PBEsol on HSE06 bands+SOC run on cubic GaAs, under uniaxial strain of -0.5% in the [110] direction finished: electron mobility averaged over all directions at 300 K = 9231 cm²/Vs, μe along the stress axis at 300 K = 9230 cm²/Vs, mean transverse electron mobility (⊥ to the loading axis, 300 K) = 9232 cm²/Vs, μp at 300 K (isotropic average) = 457.8 cm²/Vs, 300 K mobility of holes in the loading direction = 663.6 cm²/Vs, average μh normal to the stress axis at 300 K = 354.9 cm²/Vs; vs measured: unstrained GaAs (F-43m): electron mobility = 8800 cm²/(V s) (low-field), hole mobility = 400 cm²/(V s) (bulk)
PBEsol on HSE06 bands+SOC run on antifluorite Be2C, +0.8% biaxial strain parallel to (001) finished: electron mobility averaged over all directions at 300 K = 2143 cm²/Vs, μn (∥ strain plane, avg., 300 K) = 2733 cm²/Vs, μp at 300 K (isotropic average) = 922.9 cm²/Vs, average hole mobility in the strained plane at 300 K = 986.7 cm²/Vs, μh,⊥ (⊥ to strained plane, T = 300 K) = 795.2 cm²/Vs
PBEsol on HSE06 bands+SOC run on B1 ZnO finished: electron mobility averaged over all directions at 300 K = 399.9 cm²/Vs; vs measured: ZnO (P63mc): electron mobility = 190 cm²/(V s) (298 K)
PBEsol on HSE06 bands+SOC run on LiScS2 in R-3m, +1.5% uniaxial strain along [1-100] finished: electron mobility averaged over all directions at 300 K = 67.49 cm²/Vs, μe along the stress axis at 300 K = 64.73 cm²/Vs, mean transverse electron mobility (⊥ to the loading axis, 300 K) = 68.87 cm²/Vs, μp at 300 K (isotropic average) = 29.80 cm²/Vs, 300 K mobility of holes in the loading direction = 19.30 cm²/Vs, average μh normal to the stress axis at 300 K = 35.05 cm²/Vs